[a mean-field microkinetic model on r2SCAN+rVV10//rev-vdW-DF2 (worse than guessing on published processes)] Cu(P(CH₃)₃)(acac)/B₂H₆ thermal ALD of Cu on Cu(111), doses: 10 Pa for 2 s then 100 Pa for 10 s, with 5 s purges, acac: acetylacetonate (remark: this model missed its lab check; the model has no sink for the precursor's carbon, so any that stays limits growth; no growth of Cu, with solid B2O3 favoured; that may be false, as this functional puts deposition too far uphill; a gap in growth may be false, as a full layer can jam in the model): net Cu gain per ALD cycle at a substrate temperature of 300 °C = 0.00 atoms/nm², net Cu gain per ALD cycle at a substrate temperature of 400 °C = 0.00 atoms/nm²